First-principles data

* melt-quenched amorphous InGaZnO4 (quench rate 270 K/ps), In atom (bonded to 5 O; 2.80 Å from the defect) at an O vacancy (charge +2; the missing O was bonded to 3 In and 1 Ga; nearest metals In at 2.0 Å, In at 2.2 Å, Ga at 2.8 Å, In at 2.8 Å and In at 3.5 Å): r2SCAN (remark: such values missed their lab check, which had only other elements; a learned potential made the glass; the structure isn't a minimum in HSE06; includes a lasting rearrangement of the glass) quadrupole coupling C_Q of ¹¹⁵In 322 MHz, field-gradient asymmetry η 0.40